Calculated properties

According to PBEsol, monoclinic TaW(010) (space group P2/m) (film thickness 20.4 Å) has a work function of 4.82 eV. At the r2SCAN level, L12 LaPd3(111) (space group Pm-3m) (film thickness 9.6 Å) shows a work function of 3.48 eV. At the PBEsol level, orthorhombic ordered W0.5Mo0.5Si2(010) (space group Cmmm) (film thickness 7.8 Å) shows a work function of 4.46 eV. According to PBE, the (110) surface of TiCrN2 (space group P4/mmm) (4.2 Å film) has a work function of 3.32 eV. At the r2SCAN level, the (111) surface of AcH2 (space group Fm-3m) (13.5 Å film) shows a work function of 2.23 eV. At the PBEsol+D3 level, Sn substituting for In (site 3 of 3) in a sheet of In3GaSe4 (16.7% Sn) shows a work function of 4.25 eV. According to PBE, the (100) surface of MnP-type WP (space group Pnma) (11.5 Å film) has a work function of 4.92 eV. According to PBEsol, rutile VO2(001) (film thickness 4.1 Å) has a work function of 4.62 eV. Experimentally, VO2 (P21/c) has a work function of 4.81 eV. At the PBEsol level, the (101) surface of VSb2 (space group I4/mcm) (10.5 Å film) shows a work function of 4.23 eV. At the revPBE level, a film, in (001) orientation, of AuSn4 (around 10 Å in thickness) shows a work function of 4.21 eV. According to PBEsol, rocksalt TiN(001) (film thickness 10.5 Å) has a work function of 2.96 eV. Measurements on TiN (Fm-3m) find a work function of 4.6 eV. At the PBE level, cubic Ag3Zn(111) (space group Pm-3m) (film thickness 11.5 Å) shows a work function of 4.48 eV.